{"formula": "WMoO6", "sg": "P21/m", "xc": "r2SCAN+rVV10", "mean atomic volume [A^3/atom]": 12}
{"formula": "triclinic Cu₂(SeO₂)(SeO₄)₂", "sg": "P1, no. 1", "xc": "r2SCAN+U+rVV10", "mean atomic volume [A^3/atom]": 14}
{"formula": "cubic Ti₆ZnSb", "sg": "Pm-3, no. 200", "xc": "r2SCAN+rVV10", "mean atomic volume [A^3/atom]": 17}
{"formula": "trigonal NiIr₁₁PtCdSn₁₂Bi₂", "sg": "P3m1, no. 156", "xc": "r²SCAN", "mean atomic volume [A^3/atom]": 20}